Simulation summary

r²SCAN run on Ti3V2N4 (C2/m), (001) surface, 18.6 Å film finished: average DOS within approximately ±0.2 eV of the Fermi level = 0.503 states/eV per atom
PBEsol run on La2PAs (P4/mmm), (110) slab, 6.0 Å film finished: average DOS within approximately ±0.2 eV of the Fermi level = 0.072 states/eV per atom
HISS run on RhCoZnSn (F-43m) finished: average DOS within approximately ±0.2 eV of the Fermi level = 0.276 states/eV per atom, spin polarisation of the electronic states near the Fermi level = -2.12 %, largest single-site spin moment (m_max) = 1.787 μ_B
r²SCAN run on Ti4Mo (P21/m), (010) slab, 8.7 Å film finished: average DOS within approximately ±0.2 eV of the Fermi level = 1.313 states/eV per atom
r²SCAN run on TaMo2N3 (P-31m), (10-10) slab, 12.9 Å film finished: average DOS within approximately ±0.2 eV of the Fermi level = 0.429 states/eV per atom
HSE06 run on CaAg2In (Fm-3m), (110) slab, 9.8 Å film finished: average DOS within approximately ±0.2 eV of the Fermi level = 0.432 states/eV per atom
r2SCAN+rVV10 run on LaYAu4 (P4/mmm) finished: average DOS within approximately ±0.2 eV of the Fermi level = 0.440 states/eV per atom
r²SCAN run on TiNi2Cu (Pmmn), (100) slab, 6.3 Å film finished: average DOS within approximately ±0.2 eV of the Fermi level = 0.404 states/eV per atom
r²SCAN run on Ca2AgIn (Pmma), (001) slab, 10.5 Å film (remark: doubtful) finished: average DOS within approximately ±0.2 eV of the Fermi level = 0.717 states/eV per atom
vdW-DF3-opt2 run on Au3Cu2, (001) surface slab, about 13 Å thick ({111} on the underlying tetragonal axes), with Ag for the outermost Au (remark: doubtful) finished: average DOS within approximately ±0.2 eV of the Fermi level = 0.316 states/eV per atom
HSE06 run on HfTiNbN3 (P3m1), (11-20) slab, 6.2 Å film finished: average DOS within approximately ±0.2 eV of the Fermi level = 0.261 states/eV per atom
r²SCAN run on SrRhAs (P213), (001) slab, 13.0 Å film finished: average DOS within approximately ±0.2 eV of the Fermi level = 0.484 states/eV per atom
PBEsol run on CaLa2Pd (Pnma), (100) slab, 11.1 Å film finished: average DOS within approximately ±0.2 eV of the Fermi level = 1.257 states/eV per atom
HSE06 run on HfMoSn2Se8 (C2/m), free-standing 2D crystal, 1 layer (remark: not the ground state) finished: average DOS within approximately ±0.2 eV of the Fermi level = 0.116 states/eV per atom, spin polarisation of the electronic states near the Fermi level = 6.70 %, largest single-site spin moment (m_max) = 1.812 μ_B
MGGAC run on LaNi2SbN (Cmcm), (100) slab, 7.5 Å film finished: average DOS within approximately ±0.2 eV of the Fermi level = 0.616 states/eV per atom
PBEsol run on rutile VO2 (P42/mnm), (100) slab, 9.1 Å film finished: average DOS within approximately ±0.2 eV of the Fermi level = 0.470 states/eV per atom, spin polarisation of the electronic states near the Fermi level = 81.26 %, largest single-site spin moment (m_max) = 0.968 μ_B